Calculated properties

Zr on Si's site in 3C-SiC (F-43m) (neutral, 1e20 defects/cm³) was studied in r²SCAN + T-matrix and Boltzmann transport (remark: this method missed its lab check; may not be converged in the phonon mesh), where its lattice contribution to the thermal conductivity at 200 K equals 284 W m⁻¹ K⁻¹, its lattice contribution to the thermal conductivity at 400 K equals 168 W m⁻¹ K⁻¹ and its lattice contribution to the thermal conductivity at 600 K equals 121 W m⁻¹ K⁻¹. A germanium–carbon defect pair (Ge_{Si}–C_{i}) in diamond cubic Si (charge -1, spin 1/2, about Cs symmetry, nucleus: Si with 4 Si at 2.37 to 2.44 Å, 3.37 Å from the atom with the most spin) was studied in hybrid DFT (HSE06) (remark: the isotropic part lacks core polarization), where its isotropic HFCC of ²⁹Si equals -56.4 MHz and its ²⁹Si dipolar hyperfine coupling T (A∥ = a_iso + 2T) equals 2.37 MHz.